Within r2SCAN meta-GGA, GaSnO2 (space group R-3m) (remark: with most of the surface rearranged) is found to have a Wulff shape elongation of 1, a flatness of the Wulff polyhedron of 1.151, an area fraction of the dominant facet family in the Wulff shape of 65 %, a weighted surface energy γ̄ (Wulff shape) of 0.45 J m-2, a formation energy at a particle size of 5 nm of -1.472 eV atom⁻¹ and a Wulff shape sphericity Ψ of 0.88.